Simulation summary

We ran revPBE on full-Heusler Fe₂SnTi (remark: doubtful: so small a gap may close between the k-points) and found that its computed band gap E_g is 0.04 eV.